First-principles data

MgZn$_{3}$O$_{4}$ [P$\bar{4}$3m, cubic]
functional: DFT-PBE
bulk modulus K: 125 GPa

Sn$_{5}$Ge$_{2}$Si$_{3}$ [R3m, rhombohedral]
functional: MACE-MPA-0 (machine-learned potential)
bulk modulus K: 56 GPa